Calculated properties

Compound	Space group	Case	Functional	Remark	Result
N	C2/c, no. 15	+2% strain applied along the [001] axis	rev-vdW-DF2	-	longest center-to-vertex distance in the N coordination polyhedron 1.108 Å; mean strain normal to the load axis -0.871 %
GaAlB2N4	Amm2	-0.8% biaxial strain in the (001) plane	OFR2	-	average volume per atom 8.2 Å³ per atom
SrNiBr6	R-3m	-	PBEsol	-	lowest ω_opt(Γ) (< 0 if imaginary) -37.87 cm^-1
hafnium titanium tin carbide Hf2TiSnC4	P3m1, no. 156	-	MACE-MPA-0+D3(BJ) (machine-learned potential)	without LO-TO splitting	top zone-centre optical mode 596 cm^-1
lanthanum gold cadmium antimonide LaAuCdSb2	P3m1, no. 156	-	r2SCAN	-	lowest ω_opt(Γ) (< 0 if imaginary) 47.49 cm^-1
CdZn2SSe2	Cm	-	rev-vdW-DF2	-	hole conductivity effective mass (directional harmonic mean) 0.218 m_0
PbGe2Si5	I-42m	-	PET-OMAD-S (machine-learned potential)	-	GH 37.91 GPa; polycrystalline Young's modulus (Hill) 96.47 GPa; C11 106.5 GPa; C12 50.84 GPa; C13 53.96 GPa; C33 104.6 GPa
NbRh2Al3 intermetallic	P4/mmm, no. 123	-	r2SCAN+rVV10	-	DOS within ~0.2 eV of EF 0.361 states/eV per atom
CdP2	Pna21	-1.5% uniaxial strain along [010]	PBEsol	-	low-frequency dielectric constant 11.6
Sr2CdSe2F2	P-4m2	-	PBEsol	-	bulk modulus K 55 GPa
ZrTiMoPd intermetallic	F-43m, no. 216	-	HSE06	-	theoretical Eg 0.00 eV
ZrSi5N8	F-43m, no. 216	-	PBEsol	-	electron effective mass m* 0.51 m_0
BaSrGe2O6	Fm-3m	-	MACE-MPA-0 (machine-learned potential)	without LO-TO splitting	top zone-centre optical mode 658 cm^-1
Ba2Zn4AlGaGe2	Amm2, no. 38	in the Ba2Zn4AlGaSn2 lattice	PBEsol	-	DOS within ~0.2 eV of EF 0.378 states/eV per atom
MgCd2Zn2O5	R3m	-	PBEsol	doubtful: the gap is so narrow that the bands may be inverted	electron effective mass m* 0.09 m_0
GaAl6BN8	P-4m2, no. 115	ε_biax = +1% in the (001) plane	PBEsol	-	theoretical smallest valence-to-conduction band gap at the same k-point 2.966 eV
sodium indium scandium sulfide Na2InScS4	P-3m1, no. 164	-	PBEsol	-	low-frequency dielectric constant 15.4
cadmium mercury magnesium telluride CdHg2MgTe4	I-4, no. 82	-	PBEsol	-	theoretical smallest valence-to-conduction band gap at the same k-point 0.362 eV
KNaO	Cmce	-	r2SCAN	doubtful	hole conductivity effective mass (directional harmonic mean) 4.049 m_0
copper mercury aluminum selenide CuHg2AlSe4	I-4, no. 82	in the CuHg2AlS4 lattice	B1WC	-	theoretical Eg 1.19 eV
CdPbPAs	R3m, no. 160	-	PET-OMAD-S (machine-learned potential)	-	bulk modulus K 47 GPa
potassium sodium thallium oxide KNaTl2O2	Cm, no. 8	-	LDA	-	average volume per atom 20.1 Å³ per atom
SrHf2Pt2 intermetallic	I4/mmm, no. 139	-	MS1	doubtful: it includes the strain energy of another functional's geometry	heat of formation -0.89 eV per atom
Au4AgSn3	Pmm2	-	PBEsol	-	average volume per atom 21.7 Å³ per atom
NaAgYInI6	R3, no. 146	ε_biax = +1% in the (0001) plane	HSE06	-	unit-cell parameter a 8.002 Å; c-axis lattice parameter 22.18 Å; volumetric mass density 4.439 g cm⁻³; average nearest-neighbor distance 3.106 Å; shortest bond length from I to its first coordination sphere 3.042 Å; longest center-to-vertex distance in the I coordination polyhedron 3.559 Å
Ti3Zn2Ga intermetallic	P-3m1, no. 164	-	PET-OMat-S (machine-learned potential)	doubtful: the cell is unstable against strain in DFT	GH 32.09 GPa; polycrystalline Young's modulus (Hill) 87.94 GPa; C11 207.9 GPa; C12 81.20 GPa; C13 50.15 GPa; C33 237.5 GPa
InAl3N2As2	Cm, no. 8	-	HSE06	-	theoretical Eg 0.00 eV
Ga2AlBAs4	R3m, no. 160	-	r2SCAN0+SOC	-	average volume per atom 20.2 Å³ per atom
β-BaHfP2O8	-	-	LDA+U	doubtful	hole conductivity effective mass (directional harmonic mean) 1.924 m_0
Mg2BN2I	C2/c, no. 15	-	HSE06	-	theoretical Eg 4.51 eV
InSbS3	C2/m	-1% biaxial strain in the (100) plane	r2SCAN+D3(BJ)	-	theoretical smallest valence-to-conduction band gap at the same k-point 1.633 eV
Ge3Si	Pmma	-1.5% biaxial strain in the (010) plane	GFN1-xTB (tight binding)	-	lowest ω_opt(Γ) (< 0 if imaginary) 50.97 cm^-1